Computed values

crystal; method; remark; result
ZrOS(110)/CuGaS2(101) junction; r2SCAN+rVV10; -; "work of interfacial separation 0.862 J/m2; minimum interfacial distance 2.08 Å; interfacial dipole shift -0.104 eV"
RbErO2(10-14)/Nb2O5(111) junction; r2SCAN+rVV10; -; "work of interfacial separation 1.34 J/m2; minimum interfacial distance 1.87 Å; interfacial dipole shift -1.68 eV"
P-3m1 HfTe2(0001) on Fd-3m LaRu2(111); r2SCAN+rVV10; -; "work of interfacial separation 1.31 J/m2; minimum interfacial distance 2.67 Å; contact potential difference 2.17 eV"
LaCu2(10-11)/Ta(110) junction; r2SCAN+rVV10; -; "work of interfacial separation 3.09 J/m2; minimum interfacial distance 2.57 Å; contact potential difference -1.75 eV"
GaSb(100)/MoO3(100) junction; r2SCAN+rVV10; -; "work of interfacial separation 0.491 J/m2; minimum interfacial distance 1.94 Å; interfacial dipole shift -2.18 eV"
Na3OCl(110)/AlSb(110) junction; r2SCAN+rVV10; -; "work of interfacial separation 1.63 J/m2; minimum interfacial distance 1.77 Å; interfacial dipole shift -4.86 eV"
TaTe2(20-1)/cubic TaN(100) junction; r2SCAN+rVV10; -; "work of interfacial separation 1.39 J/m2; minimum interfacial distance 2.83 Å; contact potential difference 1.83 eV"
InSe(0001) [P6_3/mmc]/Y2O3(110) junction; r2SCAN+rVV10; -; "work of interfacial separation 0.381 J/m2; minimum interfacial distance 2.97 Å; interfacial dipole shift 0.349 eV"
Al(100)/GdSb(100) junction; r2SCAN+rVV10; -; "work of interfacial separation 1.18 J/m2; minimum interfacial distance 2.94 Å; contact potential difference 0.206 eV"
Pnma CaSnO3(010) on Pnma SrHfO3(010); r2SCAN+rVV10; -; "work of interfacial separation 3.23 J/m2; minimum interfacial distance 2.04 Å; interfacial dipole shift 2.05 eV"
Cu2ZnSiS4(110)/RbTbSe2(10-14) junction, lattice match 2; r2SCAN+rVV10; -; "work of interfacial separation 0.448 J/m2; minimum interfacial distance 2.47 Å; interfacial dipole shift 0.804 eV"
Al(100)/ThCl4(101) junction; r2SCAN+rVV10; this method failed a lab check: work of separation; work of interfacial separation 0.212 J/m2